First-principles data

formula	space group	case	functional	remark	result	expt.
BiCa6O8	Fm-3m	-	r2SCAN	-	cell volume per atom 15 Å³/atom	-
BaLa2O4	Fd-3m	-	r2SCAN	-	cell volume per atom 21 Å³/atom	-
ordered Ga0.5Al0.5Sb	P-4m2	-	LDA	-	calculated smallest direct gap 0.53 eV	-
Y3MgB5	R-3m	-	r2SCAN	-	net magnetic moment μ 0.0 μ_B/atom	-
Pd5Li2F12	C2/m	-	r2SCAN	-	highest magnetic moment on any atom 1.36 Bohr magnetons; volume magnetization μ0M 0.00 T; min(E_non-FM) − EFM -48 meV per magnetic atom	-
Mn2Si2O7	Cm	-	r2SCAN+U	-	net magnetic moment μ 0.0 μ_B/atom	-
aluminum antimonide (AlSb)	I-43d	-	r2SCAN+rVV10	-	net magnetic moment μ 0.0 μ_B/atom	-
MoOsKBr6	P3m1	-	r2SCAN	-	theoretical density 4.56 g/cm3; energy relative to competing phases 177 meV/atom; E_coh 3.20 eV per atom	-
LuBiO3	R3c	-	r2SCAN	-	theoretical density 9.41 g/cm3; energy relative to competing phases 42 meV/atom; E_coh 5.56 eV per atom	-
Cs2HgZnF6	R-3m	-	HSE06	-	calculated VBM–CBM gap 4.4 eV	-
CdYCsSe3	R3m	-	r2SCAN	-	net magnetic moment μ 0.0 μ_B/atom	-
RhAsTe	Pmn21	-	the RPA on formation and cohesion (on PBEsol's orbitals)	-	compound formation energy from RPA total energies -0.53 eV per atom; atomisation energy per atom within the random phase approximation (RPA) 3.99 eV per atom	-
K3P7S19	P1	-	r2SCAN+rVV10	-	net magnetic moment μ 0.0 μ_B/atom	-
ordered Ba0.75Sr0.25Al2O4	P312	-	r2SCAN	-	net magnetic moment μ 0.0 μ_B/atom	-
Cu2BaO3	Cmmm	double counting: following, kelvin: 600	PBEsol+DMFT at 600 K	-	magnetic-ion contribution to the states at the poorer edge of that gap 58 %	-
Ca2BeP2	Ibam	-	r2SCAN	-	clamped-ion permittivity ε∞ computed with the r2SCAN functional 8.13	-
TiAl3-type Pt3V	-	-	r2SCAN	-	theoretical density 17.93 g/cm3; E_coh 5.95 eV per atom; total DOS at the Fermi energy 0.72 per eV per atom	-
cobalt chromate (CoCrO4)	F-43m	-	r2SCAN+U	-	theoretical density 2.12 g/cm3	CoCrO4 (phase not stated): density 4 g/cm³ (298 K)
kesterite copper zinc silicon selenide	-	-	PBE	-	net magnetic moment μ 0.0 μ_B/atom	-
quadruple perovskite Fe4Cu3CaO12	Im-3	-	r2SCAN+U	-	shear modulus of elasticity 95.7 GPa; tensile modulus 248 GPa	-
BaIn2Te4	Cccm	-	r2SCAN	-	theoretical density 5.33 g/cm3; energy relative to competing phases -56 meV/atom; E_coh 3.26 eV per atom	-
NaMoN2	R3m	-	r2SCAN	-	theoretical density 5.52 g/cm3; energy relative to competing phases 79 meV/atom; E_coh 4.53 eV per atom; total DOS at the Fermi energy 0.50 per eV per atom	-
LaCa2H7	P3m1	-	an optimally tuned hybrid (PBE-based, with a spin-orbit correction)	-	excess of the minimum direct energy gap over Eg as predicted by the optimally tuned hybrid 1.20 eV	-
praseodymium oxytelluride (Pr2O2Te)	I4/mmm	-	PBE	4f moments left out	net magnetic moment μ 0.0 μ_B/atom	-